Q: What does optB88-vdW//r²SCAN+rVV10 give for the reaction O-[C2H5]* + MoCl5 → O-MoCl4* + [C2H5]Cl at a full inhibitor layer of iodoethane (bound by EtI + H* → C2H5* + HI; 4.5 per nm²) on amorphous Al2O3 with 7.2 OH/nm² (A = 1.11 nm² per cell) (remark: not checked against measurements; one patch of a glass that a learned potential made; the slab has a lower form)?
A: The reaction energy (from the separated reactants to the adsorbed products) is -0.91 eV and the reaction energy (from the separated reactants to the separated products) is -1.67 eV.

Q: What does r²SCAN+rVV10 give for SiCl4 adsorption on GaN(0001) covered by OH on 0.75 and H2O on 0.25 of the top Ga atoms (adsorbed without dissociation, 0.95/nm²) (remark: partly dissociated, with a bond stretched by over 18%; the slab has an unscreened polarization field; the surface is metastable, as it has a lower form; at best metastable, as a reacted form is lower in r2SCAN+rVV10; a bond of the surface opens)?
A: The shortest bond from adsorbate Si to surface O is 1.60 Å, the shortest hydrogen bond (O-H···Cl, from the surface's H to the acceptor) is 1.91 Å and the largest change in Si-Cl bond length on adsorption is 0.366 Å.

Q: What does ωB97M-V//ωB97X-D3(BJ) give for the gas-phase dissociative ionization e⁻ + BMe2(OCH2CF3) → BMe2 + OCH2CF3⁺ (rearranged) + 2 e⁻ (remark: not checked against measurements)?
A: The thermochemical threshold energy at 0 K is 13.73 eV.

Task: estimate the RPBE ΔSCF on r²SCAN+rVV10 geometries result for a surface Co atom (bonded to H and 9 Co, and to S of the adsorbate; 0.1 Å above the adsorbate-free surface's top heavy atom) beside reacted BuSH (split into C4H9S (on Co) and H (on Co)) on Co(0001) (clean surface) (adsorbed at an areal density of 1.19/nm²) (remark: its lab check passed, but had no case like this; its calibration, in a metal, may not carry over; other products may be lower; about the mean of a spin-split line).
Answer: core-level Co 2p3/2 binding energy (from the Fermi level, calibrated to one measured line) 778.17 eV